Simulation summary

## Li2V2O5(SO4) [Cc]
r2SCAN+U results
capacity for Li of the first step of oxidation: 184 mAh/g
capacity for Li of the first step of reduction: 92 mAh/g